AlGaSnBi$_2$ (P4$_2$/mmc, No. 131) by PBEsol+D3(BJ) (remark: doubtful: it includes the strain energy of another functional's geometry) => energy relative to the P4/nmm ordering -6.864 meV atom⁻¹
ordered Hf$_{0.5}$Zr$_{0.5}$In$_3$ (P4/mmm, No. 123) by SOGGA (remark: doubtful: it includes the strain energy of another functional's geometry) => energy relative to the P4/nmm ordering 0.031 meV atom⁻¹